Computed values

[r2SCAN+rVV10] ScAgCs2Cl6 in Fm-3m, #225: formation energy per atom = -2.17 eV per atom
[r2SCAN+rVV10] chrysoberyl (Al2BeO4): formation energy per atom = -3.29 eV per atom; vs experiment: formation enthalpy = -549.8 kcal/mol (chrysoberyl)
[r2SCAN] Mg4GeSi in R-3m: density ρ = 2.58 g/cm³, energy above the convex hull of competing phases = 1 meV/atom, cohesion energy = 2.85 eV per atom
[r2SCAN+U+rVV10] MoScO2 in C2/c, #15: formation energy per atom = -2.60 eV per atom
[HSE06] AlNdGe2O7 in P21/c, #14: density ρ = 5.31 g/cm³, energy above the convex hull of competing phases = -12 meV/atom
[an optimally tuned hybrid (PBE-based, with a spin-orbit correction)] baddeleyite (ZrO2): min. direct gap minus Eg (optimally tuned hybrid DFT) = 0.05 eV
[RPBE against the same mixture relaxed again] Ca6ZrS8 in Fm-3m, compare: mixture: energy above the competing-phase mixture (RPBE) = -6 meV/atom
[HSE06] Ca3(BO3)2 in R-3c: computed Eg (direct) = 6.77 eV